transition-state theory on r²SCAN+rVV10 predicts that (benzene)(1,3-cyclohexadiene)ruthenium adsorbed on a full inhibitor layer of (dimethylamino)trimethylsilane (bound by SiMe3(NMe2) + H* → SiC3H9* + C2H7N; 0.7 per nm²) on methylated amorphous SiO2 (a model of SiOCH), with 2.8 Si-CH3 and 1.4 OH per nm² (1.45 nm² cell) (remark: not checked against measurements; one patch of a glass that a learned potential made; the slab may have a lower form; with estimated vibrations) has an Arrhenius E_des for intact molecular desorption at 250 °C of 0.52 eV, a log10 A (s⁻¹), molecular desorption, 250 °C of 17.9, a log10 of the molecular desorption rate constant in s⁻¹ at 150 °C of 11.7 and a log10 of the molecular desorption rate constant in s⁻¹ at 250 °C of 12.9.